Simulation summary

According to r²SCAN, Mg on Al's site next to Sr on La's site in rhombohedral LaAlO3 [R-3c] (charge 0, atom: Mg with 6 O at 1.96 to 2.19 Å, part of the defect) has a Mg Bader charge q (ground state) of 1.66 e.

At the r²SCAN level, O on As's site next to O on As's site in zinc-blende AlAs [F-43m] (charge +2, C2v symmetry, local vibrational mode: the 9th highest of 10 found about its light atoms, in a phonon gap) (remark: its lab check passed, but had no case like this; further local modes may be missing) shows a Δω_harm (¹⁶O → ¹⁸O at both defect O atoms) of -2.1 1/cm.

At the r2SCAN+rVV10 level, an O atom (in CO; bonded to C) of the adsorbed product of the step CoCp(CO)2 → Co(C5H5)(CO)* + CO* on bare Ni(111) (coverage 1.20 per nm²) (remark: the product may have lower forms) shows a bond length d(O-C) of 1.18 Å and a height relative to the topmost heavy atom of the surface before adsorption of 2.6 Å.

According to r2SCAN+rVV10, the band of the O-H stretch of OH bonded to Hf and In (one mode per cell) at the reacting site after the step O-HfCl3* + H2O → O-HfCl2(OH)* + HCl (earlier: HfCl4 binds at O-H and loses Cl as HCl) on amorphous InGaZnO4 with 6.9 OH per nm² (1.2 nm² cell) (remark: such values missed their lab check in r2SCAN+rVV10; one small patch, and a learned potential made the glass; other bonds also changed, which the equation doesn't show; the product may have lower forms) has a harmonic frequency of 3759 1/cm, an anharmonic wavenumber ν̃_anh (Morse approximation) of 3570 1/cm and a vibrational wavenumber in the harmonic approximation with hydrogen exchanged for deuterium of 2736 1/cm.

According to ωB97M-V/SMD//B3LYP-D4, Si(NH2)3–NHBH2 + H2O (aqueous Si–N cleavage assisted by H3PO4, SiBN cluster model) (3 further explicit waters, etchant at 1 mol/L, an alternative to the lowest path found, associative path) (remark: this method missed its lab check; ωB97M-V's Si-N barriers are far below those from measured etch rates) has a Δ‡G at 25 °C (greatest increase from the reactants or any preceding local minimum) of 95.8 kJ mol⁻¹.

At the HSE06-D3(BJ)//r2SCAN+rVV10 level, the ligand transfer F* + GaCl3 → Cl* + GaFCl2, which hands Cl to a top Al atom (originally bonded to 3 O and 3 F) on fluorinated α-Al2O3(0001) with 15.3×10¹⁴ F/cm² (1.37 nm² cell) (remark: r2SCAN+rVV10 missed its lab check on barriers; a surface atom is also pulled from its site) shows an E(TS) − E(adsorbed state) of 2.25 eV, a transition-state energy relative to the separated reactants of 1.74 eV and a reverse activation energy from the adsorbed products of 0.15 eV.

At the r2SCAN on r2SCAN+rVV10 geometries level, 2H-phase MoTe2 (P63/mmc) with 1% I-for-Te substitution (dopant concentration 2.6×10²⁰ cm⁻³) (bulk layered crystal, periodic array of neutral dopants, at the undoped r2SCAN+rVV10 lattice, no spin-orbit coupling) (remark: not checked against measurements) shows a VBM shift upon doping, with host-core alignment of -0.010 eV, an unfolded spectral weight of the valence band maximum of 99 %, an I contribution to the valence band maximum of 0.1 %, a doping-induced conduction band edge shift (aligned at the host cores) of -0.025 eV, a remaining spectral weight at the bottom of the conduction band of 97 % and a CBM weight on I of 0.7 %.

At the optB88-vdW//rev-vdW-DF2 level, Al atom adsorbed on Ru(0001) at an Al precoverage of 13.8 nm⁻² (1.02 nm² cell) (remark: the same calculation in rev-vdW-DF2 missed its lab check on clean surfaces; the surface itself rearranges) shows a formation energy with solid elemental Al as reference of -0.28 eV and a change in adsorption energy relative to the clean surface (positive = weaker binding) of 0.60 eV.

At the r2SCAN molecular dynamics level, the Si primary knock-on atom (PKA) in silica (α-quartz structure, bonded to 4 O, 180-atom cell at 0 K, kicked about 3° off [11-20], 56° from pointing at a bonded neighbour, on a line that passes 0.3 Å from the Si atom 4.9 Å ahead) shows a maximum displacement of the primary knock-on atom after a recoil of 32.6 eV of 3.67 Å, a maximum displacement of the primary knock-on atom after a recoil of 35.7 eV of 4.18 Å, a maximum displacement of the primary knock-on atom after a recoil of 39.1 eV of 5.78 Å and a maximum displacement of the primary knock-on atom after a recoil of 42.8 eV of 5.99 Å.

At the HSE06 on r2SCAN geometries level, a Ga atom (bonded to 5 O; 3.80 Å from the defect) at interstitial H (charge +1; as a hydroxyl; nearest metals Ga at 2.5 Å, In at 2.9 Å, In at 2.9 Å, Ga at 3.0 Å and Ga at 3.2 Å) in amorphous indium-gallium oxide (1:2 In:Ga) (remark: such values missed their lab check; a learned potential made the glass; the structure isn't a minimum in HSE06) shows a ⁷¹Ga quadrupolar coupling constant C_Q of 12.0 MHz.

According to PBEsol on r2SCAN geometries, an interstitial Ti impurity in carbon-doped silicon oxide (SiCOH) with 2 CH3 per 3 Si (charge 0, mean over cells' lowest sites) (remark: not checked against measurements; the glass is a bond-switching model; this method may prefer other sites) has a solution energy with bulk titanium as the reference state of 2.64 eV and a solution energy relative to a free Ti atom of -3.19 eV.

According to r²SCAN, dissolved Rh in NbSi2 [P6222] (rich limits set by the pure elements or spontaneous vacancies, ignoring other compounds) (remark: this method missed its lab check; this route is in doubt) has an equilibrium E_a for Nb-vacancy-assisted diffusion from the ground-state site, Nb-rich of 9.25 eV and an activation energy for Nb-vacancy-mediated diffusion at equilibrium under Si-rich conditions, referenced to the most stable site of 6.91 eV.